[DSH] Rb3InI4 (Cmmm, orthorhombic): computed largest energy gap near the Fermi level = 4.917 eV, computed energy gap between occupied and unoccupied states = 4.917 eV